Simulation summary

Calculations on BaGdSi4 (space group Immm, no. 71) with SevenNet-0 (machine-learned potential) (remark: doubtful: it relaxed to a cell whose proportions differ from the given one's by over 8%; without LO-TO splitting) yield a top zone-centre optical mode of 318 1/cm.

Calculations on GeSi5C6 (space group P31m, no. 157) with GFN1-xTB (tight binding) yield a lowest zone-center optical phonon frequency (negative if imaginary) of 199.2 1/cm.